Computed values

Formula  Symmetry  Case  Theory  Remark  Result
LaPbO₂Br  I4mm, No. 107  -  DFT (r2SCAN)  -  heat of formation -2.6 eV per atom
Cu₂SrTe₂  I4/mmm, No. 139  -1.2% uniaxial strain along [100]  HSE12s+SOC  -  theoretical bandgap energy 1.1 eV
CuSrO₆I  P312, No. 149  +0.75% uniaxial strain along [1-100]  DFT (r2SCAN)  -  largest on-site spin moment 1.016 μB; energy relative to the unstrained structure 0.336 meV per atom; uniaxial stress (tension positive) 1.062 GPa
Tl₂MgSiSe₄  I-42m, No. 121  +1% biaxial strain in the (001) plane  DFT (LDA)  -  energy relative to the unstrained structure 0.952 meV per atom; mean in-plane normal stress in the tension-positive convention 0.632 GPa
HfNa₂Cl₄Br₂  I4/m, No. 87  -  optB88-vdW  -  theoretical bandgap energy 3.6 eV
Cd4Hg4S7Se  P3m1  -  PET-OMAD-S (machine-learned potential)  -  wavenumber of the lowest-lying optical phonon at the Brillouin zone centre (negative if imaginary) 14.29 cm⁻¹
CdCa₂IBr₅  Cm, No. 8  +2.4% uniaxial strain along [010]  HSE06+D3(BJ)  -  wavenumber of the lowest-lying optical phonon at the Brillouin zone centre (negative if imaginary) 30.30 cm⁻¹
Ni₅PdPtFe  P4/mmm, No. 123  -  DFT (LDA)  -  theoretical bandgap energy 0.0 eV
MgCd2Te3  Cmc21  -0.75% uniaxial strain along [001]  TM  -  cell volume per atom 34 Å3/atom
GaCuNi₂  P4/mmm, No. 123  +4.5% shear strain between [110] and [001]  hybrid DFT (HSE06)  -  DOS near E_F (about ±0.2 eV) 0.219 states/eV per atom; energy relative to the unstrained structure 8.142 meV per atom; shear stress component 5.074 GPa
Mg3Ir2RhSn3  P-62m  on the lattice of Mg3Ir2RhGa3  DFT (r2SCAN)  -  DOS near E_F (about ±0.2 eV) 0.359 states/eV per atom
InNbO4  Cmmm  -  RPA@r2SCAN  -  heat of formation -2.4 eV per atom
AlGa₃PN₃  Pm, No. 6  +0.8% uniaxial strain along [100]  DFT (r2SCAN)  -  longest P bond length in the first coordination shell 2.282 Å; average lateral strain -0.158 %
Zn₃Al  R-3m, No. 166  -  DFT (r2SCAN)  -  cell volume per atom 15 Å3/atom
AcRbTe₂  P6₃/mmc, No. 194  -  DFT (r2SCAN)  -  cell volume per atom 44 Å3/atom
GePTe₃  R-3, No. 148  -1.5% biaxial strain in the (0001) plane  rVV10  -  wavenumber of the lowest-lying optical phonon at the Brillouin zone centre (negative if imaginary) 33.47 cm⁻¹
InScK₂I₄Br₂  P-1, No. 2  -  DFT (r2SCAN)  -  harmonic mean of the directional hole effective masses 0.888 mₑ
W₄TaTi  Cmmm, No. 65  -  DFT (PBEsol)  -  isotropic aggregate V_P 4.865 km/s; transverse acoustic velocity v_T in polycrystalline form 2.500 km/s; elastic Debye temperature θ_D 331.4 K
InAgGeO₄  I-4, No. 82  -  MACE-MPA-0 (machine-learned potential)  -  cell volume per atom 17 Å3/atom
GaAg₂Zr  I4/mmm, No. 139  -  DFT (PBEsol)  -  cell volume per atom 18 Å3/atom
B₂AlInPAs₃  Cm, No. 8  -  SevenNet-0 (machine-learned potential)  -  modulus of rigidity (Hill average) 30.18 GPa; E_VRH 78.88 GPa; highest zone-center phonon frequency of the computed cell 522.2 cm⁻¹; Poisson's ratio (Hill) 0.307; calculated Vickers hardness (empirical relation) 4.557 GPa; isotropic aggregate V_P 4.844 km/s
Sr₂N₂Cl  C2/c, No. 15  -3% biaxial strain in the (001) plane  r2SCAN+rVV10  -  cell volume per atom 19 Å3/atom
GaAl7N4Sb4  R3m  -  optB88-vdW  doubtful: it includes the strain energy of another functional's geometry  heat of formation -0.6 eV per atom
Pb₂As₂STe₄  R3m, No. 160  -  r2SCAN+rVV10  -  theoretical minimum direct energy gap 0.192 eV